Formula & Case & Method & Remark & Electron capture cross section by direct multiphonon emission at 300 K for the defect in charge state 0 [cm²] \\
\hline
Si-I & Si interstitial paired with a substitutional B impurity, spin state with total moment 1 μB for defect charge 0 and 0 μB for defect charge -1 & r²SCAN + one-dimensional multiphonon theory with HSE06 coupling & one charge is never the lowest (negative U); such values missed their lab check badly, and real capture can be far faster & 2e-14 \\